DFT results

SCAN0 predicts that Mg2HgSSe2 [Cmc21, orthorhombic] (lattice parameters set to Cd2HgSSe2 values) has a calculated lowest direct band-gap energy E_dir of 3.141 eV.